DFT results

- K4EuP2S8 in Ibam: r²SCAN+rVV10 mean electron effective mass 4.80 electron masses